Computed values

Q: What does DFT (r2SCAN) give for the sodium lead lanthanum selenide NaPb2LaSe4 (#74)?
A: The net moment is 0.00 μB/atom.

Q: What does DFT (r2SCAN) give for CsAu3S2 (P-3m1)?
A: The net moment is 0.00 μB/atom.

Q: What does DFT (r2SCAN) give for intermetallic Nb2Co3Sn2 (#160)?
A: The net moment is 0.43 μB/atom.

Q: What does DFT (r2SCAN) give for SnS2 (stannic sulfide) (#227)?
A: The net moment is 0.00 μB/atom.

Task: estimate the DFT (r2SCAN) result for intermetallic YZrAl6 (#123).
Answer: net moment 0.00 μB/atom

Q: What does DFT (r2SCAN) give for the barium osmium iridium boride BaOsIrB2 (#43)?
A: The net moment is 0.00 μB/atom.

Q: What does hybrid DFT (HSE06) give for Cu2SiTe3 (#9)?
A: The net moment is 0.00 μB/atom.

Q: What does DFT (r2SCAN) give for intermetallic Sc3CoRu3In (#166)?
A: The net moment is 0.00 μB/atom.

Task: estimate the DFT (r2SCAN) result for the titanium molybdenum nitride TiMo4N3 (#63).
Answer: net moment 0.00 μB/atom

Q: What does DFT (r2SCAN) give for Mg4GeSi (Cmmm)?
A: The net moment is 0.00 μB/atom.

Q: What does DFT (r2SCAN) give for intermetallic Sc2TiPt6Al3 (#139)?
A: The net moment is 0.00 μB/atom.

Q: What does DFT (r2SCAN) give for AgO (argentic oxide) (#180)?
A: The net moment is 0.00 μB/atom.